DFT results

Q: What does PBEsol (partly with r2SCAN force constants) + T-matrix and Boltzmann transport give for a B substitutional on Zn in cubic zinc telluride (defects of charge +1, ignoring scattering from mobile carriers) (remark: the same calculation in r2SCAN missed its lab check on dopants that give free carriers; the defect's scattering is probably a little low)?
A: The threshold defect concentration (lowering the lattice thermal conductivity at 300 K by 10%) is 3.5e+19 cm⁻³ and the threshold defect concentration (lowering the lattice thermal conductivity at 300 K by 50%) is 4.3e+20 cm⁻³.

Task: estimate the r2SCAN+rVV10//rev-vdW-DF2 result for the dissociation step *CH3NH → *CH3 + *NH on the (110) facet of RuAl terminated by both Al and Ru (remark: not checked against measurements; the slab's lower magnetic state isn't used).
Answer: reaction energy (each species adsorbed separately) -0.74 eV

Q: What does hybrid DFT (HSE06) give for Rh on Hf's site in HfO2 in Pca21?
A: The zero phonon line (hole capture at charge -2) is 3.66 eV, the relaxation energy (hole capture at charge -2) is 1.38 eV, the mean phonon energy (hole capture at charge -2) is 53 meV, the lower bound on the Huang Rhys factor (hole capture at charge -2) is 26.0, the classical barrier to nonradiative capture (hole capture at charge -2) is 0.95 eV and the emission peak if radiative (hole capture at charge -2) is 2.29 eV.

Task: estimate the DFT (r2SCAN) result for a Ga atom (bonded to 4 O; 1.97 Å from the defect) at an O vacancy (charge +2; the missing O was bonded to 3 In and 1 Ga; nearest metals Ga at 2.0 Å, In at 2.3 Å, In at 2.4 Å, In at 2.9 Å and In at 3.5 Å) in non-crystalline In–Ga–Zn oxide with [In]:[Ga]:[Zn] = 10:1:1 (remark: not checked against measurements; a learned potential made the glass; includes a lasting rearrangement of the glass; without the cell's charged background, about 0.2 eV higher per unit of positive charge; with the core hole its sign may differ).
Answer: initial-state Ga 1s binding-energy shift (relative to its element's mean in the defect-free film) -0.13 eV and initial-state Ga 1s binding-energy shift (relative to the same atom without the defect) -0.17 eV

Q: What does r2SCAN+rVV10 give for the etch step H(g) → H (on its neighbour Si), with the surface's Ge-Si parted (the first reaction of H• near the Ge-Si dimer bond of (*Si)2(*SiH)GeH) on Si0.5Ge0.5(100)-(2×1), with one H on each dimer atom (near the site: one Si atom starts bonded to H at 1.49, Ge at 2.38, Ge at 2.39, Ge at 2.44 Å, 1.22 nm² cell) (remark: one random arrangement of the alloy)?
A: The length of the new Si-H bond in the product is 1.50 Å.

Q: What does HSE06 on r2SCAN geometries give for a Zn atom (bonded to 4 O at 1.93 to 2.09 Å) in amorphous Ga-Zn-O with Ga:Zn = 1:2 (defect-free, melt-quenched sample 5) (remark: such values missed their lab check; a learned potential made the glass)?
A: The quadrupole coupling C_Q of ⁶⁷Zn is -24.7 MHz.

Task: estimate the DFT (r2SCAN) result for an excess Ga atom in non-crystalline Ta2O5 (net charge +3, mean of the cells) (remark: a learned potential made the glass).
Answer: Bader charge of Ga (at the start of migration) 2.02 e, net spin moment (at the start of migration) 0.0 μB, distance from Ga to its nearest atom (at the start of migration) 1.82 Å and strain energy of the glass (at the start of migration) 5.04 eV

Q: What does transition-state theory on RPBE//r2SCAN+rVV10 give for the etch step CF4(g) → CF3 (on 3 Ti) + F (on 3 Ti) (CF4 breaking its C-F bond) on Ti-terminated TiN(111) surface, free of adsorbates (surface unit cell of 0.93 nm²) (remark: not checked against measurements; r2SCAN+rVV10's magnetism here may be an artefact)?
A: The log10 of the rate of crossing the barrier in s⁻¹ (from the gas at 1 Torr, per free site, 25 °C) is -14.2, the log10 of the rate of crossing the barrier in s⁻¹ (from the gas at 1 Torr, per free site, 250 °C) is -6.7 and the log10 of the rate of crossing the barrier in s⁻¹ (from the gas at 1 Torr, per free site, 600 °C) is -2.4.

Q: What does HSE06 ΔSCF on r2SCAN+rVV10 geometries give for a Cl atom (in Cl3Si; bonded to Si; one of 3 alike) of reacted SiCl4 (split into Cl3Si (on As) and Cl (on Ga)) on bare In0.5Ga0.5As(110) (coverage 0.69 per nm²) (remark: not checked against measurements; the alloy is an ordered stand-in; other products may be lower)?
A: The core-level Cl 2p3/2 binding-energy shift (relative to Cl bonded to Si in gaseous SiCl4) is -1.84 eV.

Q: What does hybrid DFT (HSE06) give for a defect pair of a titanium-for-silicon substitution and a fluorine interstitial defect (Ti_{Si}–F_{i}) in 4H-carborundum (4H polytype, charge 0, spin 1/2, on the quasi-cubic site of Si, about Cs symmetry, nucleus: Si with 4 C at 1.81 to 1.96 Å and 1 Ti at 2.58 Å, 2.58 Å from the atom with the most spin) (remark: this charge is never the stable one)?
A: The net spin on the atom (in its Voronoi cell) is 0.035 electrons, the net p spin on the atom (in its PAW sphere) is -0.003 electrons and the net d spin on the atom (in its PAW sphere) is 0.016 electrons.

Q: What does RPBE give for diffusion of S along the Σ9 (221)[1-10] symmetric tilt grain boundary of fcc Rh (remark: the same calculation in r2SCAN missed its lab check)?
A: The migration barrier of the pair of substitutional S and a vacancy on Rh sites (along [1-10]) is 0.86 eV, the migration barrier of the pair of substitutional S and a vacancy on Rh sites (along [11-4]) is 1.30 eV and the migration barrier of the S interstitial or interstitialcy (along [1-10]) is 0.66 eV.

Q: What does rev-vdW-DF2 give for the band of the antisymmetric deformation of SiH3 bonded to C (2 modes per cell) at the reacting site after the step Si2H6(g) → SiH3* + SiH3* (at the two atoms of one dimer (bare Si and bare C)) on (001) face of silicon (2×1 structure, rest of the surface covered with H) (2.4 nm² supercell) (remark: not checked against measurements; the product may have lower forms)?
A: The infrared intensity (per cell, field normal to the surface) is 11 km/mol.

Task: estimate the r2SCAN on r2SCAN+rVV10 geometries result for a surface Si atom (bonded to 3 Co and 3 Si, and to N of the adsorbate; 0.1 Å below the adsorbate-free surface's top heavy atom) beside intact adsorbed benzotriazole on clean CoSi2(111) surface with Si–Co–Si trilayer termination (coverage = 0.91/nm2).
Answer: Bader charge of Si (ground state) 0.96 e and Bader charge of Si (with the core hole, counting its charge) 0.09 e

Task: estimate the r2SCAN+rVV10 result for an isolated tungsten atom adsorbed on pristine monoclinic WO3(001) (unreacted with the surface) (remark: this method missed its lab check; may include a change of the surface itself; an atom lies within the surface; rests on an intact structure that is metastable against reacting with the surface).
Answer: binding energy against the free atom (positive if bound) 6.52 eV

Q: What does HSE06 on r2SCAN geometries give for a Ga atom (bonded to 4 O; 3.91 Å from the defect) at interstitial H (charge -1; as H on metal; nearest metals In at 1.7 Å, Ga at 2.4 Å, Ga at 2.9 Å, In at 2.9 Å and In at 3.2 Å) in non-crystalline In–Ga–Zn oxide with [In]:[Ga]:[Zn] = 3:1:1 (remark: such values missed their lab check; a learned potential made the glass; usually not the lowest form at this charge)?
A: The quadrupole coupling C_Q of ⁷¹Ga is 20.7 MHz.

Task: estimate the DD-r2SCAN result for a copper-on-boron substitution in c-BAs (total spin moment of 1 μB in the -1 charge state and 0 μB in the -2 charge state) (remark: such values missed their lab check).
Answer: emission width at 0 K (electron capture at charge -1) 0.12 eV and emission width at 0 K (hole capture at charge -2) 0.12 eV